Simulation summary

compound; space group; method; elastic tensor component C44 [GPa]; elastic tensor component C55 [GPa]; elastic tensor component C66 [GPa]
Tm(OH)2Cl; Pnma; r2SCAN+rVV10; 59.3; 23.6; 34.9